Simulation summary

| Crystal | Space group | Method | Volume [Å³ per atom] |
|---|---|---|---|
| ZrCo2NiB2 | Cmmm | r2SCAN | 10.2 |
| hexagonal TaVBe₄ | P6̄m2 | r2SCAN | 10.6 |